Simulation summary

r2SCAN meta-GGA predicts that Mo in an interstitial position in rhombohedral AlLaO3 (remark: the guest may have taken a host atom's site) has a distance from the Mo atom to its nearest neighbour, O (charge +6) of 1.81 Å, a distance from the Mo atom to its nearest neighbour, O (charge +5) of 1.89 Å and a distance from the Mo atom to its nearest neighbour, O (charge +4) of 1.95 Å.